[DFT (PBE)] BaCeNCl3 (Ima2), +1.2% biaxial strain in the (001) plane: energy difference ΔE with respect to the unstrained lattice = 1.147 meV atom⁻¹, average in-plane stress (tensile positive) = 0.677 GPa
[SevenNet-0 (machine-learned potential)] MnFeCo3Ni3 (P-4m2), under biaxial strain of +2% in the (001) plane: energy difference ΔE with respect to the unstrained lattice = 3.548 meV atom⁻¹, average in-plane stress (tensile positive) = 2.440 GPa
[r2SCAN meta-GGA] ReO3-type WO3, under biaxial strain of +1.6% in the (110) plane: energy difference ΔE with respect to the unstrained lattice = 9.534 meV atom⁻¹, average in-plane stress (tensile positive) = 7.052 GPa
[rigid-ion Morse (force field)] MgZnO2 (P3m1), uniaxial strain ε = +3.6% along [0001]: energy difference ΔE with respect to the unstrained lattice = 4.158 meV atom⁻¹, uniaxial stress (tension positive) = 3.478 GPa
[PET-MAD-S 1.6 (machine-learned potential)] ZrWGe4 (P2), +0.5% biaxial strain in the (001) plane: energy difference ΔE with respect to the unstrained lattice = 0.799 meV atom⁻¹, average in-plane stress (tensile positive) = 1.541 GPa
[SevenNet-l3i5+D3(BJ) (machine-learned potential)] zinc-blende AlP (F-43m), under biaxial strain of -1.2% in the (110) plane: energy difference ΔE with respect to the unstrained lattice = 3.224 meV atom⁻¹, average in-plane stress (tensile positive) = -2.150 GPa
[Tersoff (force field)] zinc-blende SiGe (F-43m), under biaxial strain of +0.8% in the (110) plane: energy difference ΔE with respect to the unstrained lattice = 1.597 meV atom⁻¹, average in-plane stress (tensile positive) = 1.485 GPa
[rigid-ion Morse (force field)] Ba3Ti2SnO9 (Cmm2), uniaxial strain ε = +1.2% along [010] (remark: doubtful): energy difference ΔE with respect to the unstrained lattice = 1.419 meV atom⁻¹, uniaxial stress (tension positive) = 2.837 GPa
[DFT (PBEsol)] MgSc2S4 (Fd-3m), +1.5% biaxial strain in the (001) plane: energy difference ΔE with respect to the unstrained lattice = 1.911 meV atom⁻¹, average in-plane stress (tensile positive) = 0.983 GPa
[GFN1-xTB (tight binding)] BN (F-43m), +3% uniaxial strain along [111]: energy difference ΔE with respect to the unstrained lattice = 14.82 meV atom⁻¹, uniaxial stress (tension positive) = 26.21 GPa
[DFT (PBE)] InGaO3 (R3c), -3% biaxial strain in the (11-20) plane: energy difference ΔE with respect to the unstrained lattice = 18.55 meV atom⁻¹, average in-plane stress (tensile positive) = -8.729 GPa
[PET-OMat-S (machine-learned potential)] Co4Ni4Si3Ge (Pm), under uniaxial strain of +2% in the [010] direction, other dimensions fixed: energy difference ΔE with respect to the unstrained lattice = 4.574 meV atom⁻¹, uniaxial stress (tension positive) = 6.540 GPa
[DFT (PBEsol)] Sn2GeTe3 (P-3m1), ε_biax = +2% in the (11-20) plane, all other strains zero (remark: doubtful): energy difference ΔE with respect to the unstrained lattice = 7.888 meV atom⁻¹
[GFN1-xTB (tight binding)] Co3PdSi4 (R3), uniaxial strain ε = +1% along [0001]: energy difference ΔE with respect to the unstrained lattice = 0.499 meV atom⁻¹, uniaxial stress (tension positive) = 1.217 GPa
[MACE-MPA-0 (machine-learned potential)] Cd2Hg2ZnTe5 (R3m), under biaxial strain of +0.75% in the (0001) plane: energy difference ΔE with respect to the unstrained lattice = 0.844 meV atom⁻¹, average in-plane stress (tensile positive) = 0.504 GPa
[SevenNet-0 (machine-learned potential)] Ni3Fe (R-3m), ε_biax = +2% in the (0001) plane, all other strains zero: energy difference ΔE with respect to the unstrained lattice = 7.583 meV atom⁻¹, average in-plane stress (tensile positive) = 5.606 GPa
[SevenNet-l3i5 (machine-learned potential)] NiAg (R-3m), +1% biaxial strain in the (11-20) plane: energy difference ΔE with respect to the unstrained lattice = 1.829 meV atom⁻¹, average in-plane stress (tensile positive) = 1.979 GPa
[bond-order (force field)] Cd2SeTe (P3m1), under biaxial strain of +3% in the (0001) plane: energy difference ΔE with respect to the unstrained lattice = 14.06 meV atom⁻¹, average in-plane stress (tensile positive) = 2.347 GPa
[MACE-MPA-0+D3(BJ) (machine-learned potential)] CdZnO2 (P3m1), under biaxial strain of +1% in the (0001) plane: energy difference ΔE with respect to the unstrained lattice = 1.259 meV atom⁻¹, average in-plane stress (tensile positive) = 1.403 GPa
[PET-OMAD-S (machine-learned potential)] hexagonal BaTiO3 (P63/mmc), +6.75% shear strain between [0001] and [1-100]: energy difference ΔE with respect to the unstrained lattice = 12.26 meV atom⁻¹, shear stress σs = 4.483 GPa
[PET-OMat-S (machine-learned potential)] RbNiCl3 (P6_3/mmc), under biaxial strain of -1% in the (0001) plane: energy difference ΔE with respect to the unstrained lattice = 0.645 meV atom⁻¹, average in-plane stress (tensile positive) = -0.410 GPa
[DFT (PBE)] Al3AsSb2 (P3m1), +1.5% shear strain between [0001] and [1-100]: energy difference ΔE with respect to the unstrained lattice = 0.575 meV atom⁻¹, shear stress σs = 0.433 GPa
[DFT (PBE)] cubic perovskite KMgH3, ε_biax = +1.5% in the (001) plane, all other strains zero: energy difference ΔE with respect to the unstrained lattice = 1.519 meV atom⁻¹, average in-plane stress (tensile positive) = 1.192 GPa
[LDA+U] CaMgZn4As4 (P2/m), ε_biax = -3.6% in the (001) plane, all other strains zero: energy difference ΔE with respect to the unstrained lattice = 29.40 meV atom⁻¹, average in-plane stress (tensile positive) = -7.359 GPa
[PET-OMat-S (machine-learned potential)] MnFe2NiB2 (Fmm2), +3.6% shear strain between [100] and [010]: energy difference ΔE with respect to the unstrained lattice = 4.515 meV atom⁻¹, shear stress σs = 4.429 GPa
[RPBE] HfS2, isolated sheet, εxx = +2%, other strain components zero, x ∥ shortest lattice vector: energy difference ΔE with respect to the unstrained lattice = 3.095 meV atom⁻¹, in-plane uniaxial stress (+ tensile, − compressive) = 1.472 N/m
[GFN1-xTB (tight binding)] ZrTi3N4 (R-3m), -0.8% biaxial strain in the (0001) plane: energy difference ΔE with respect to the unstrained lattice = 1.381 meV atom⁻¹, average in-plane stress (tensile positive) = -3.844 GPa
[DFT (PBEsol)] SnO, isolated sheet, isotropic in-plane strain of +4%: energy difference ΔE with respect to the unstrained lattice = 23.63 meV atom⁻¹, average in-plane stress σ2D (+ tensile, − compressive) = 2.539 N/m
[DFT (PBEsol)] Ga4Te2SeS, sheet, +2.4% biaxial strain in its plane: energy difference ΔE with respect to the unstrained lattice = 8.658 meV atom⁻¹, average in-plane stress σ2D (+ tensile, − compressive) = 1.821 N/m
[DFT (PBE)] Hf3ZrO8 (P-4m2), under biaxial strain of -2% in the (100) plane: energy difference ΔE with respect to the unstrained lattice = 8.472 meV atom⁻¹, average in-plane stress (tensile positive) = -5.985 GPa
[PW91] wurtzite ZnO (P6_3mc), under biaxial strain of +0.75% in the (0001) plane: energy difference ΔE with respect to the unstrained lattice = 0.782 meV atom⁻¹, average in-plane stress (tensile positive) = 1.497 GPa
[PET-OMat-S (machine-learned potential)] CoCu (Pmm2), ε_biax = +1.5% in the (001) plane, all other strains zero: energy difference ΔE with respect to the unstrained lattice = 6.114 meV atom⁻¹, average in-plane stress (tensile positive) = 5.521 GPa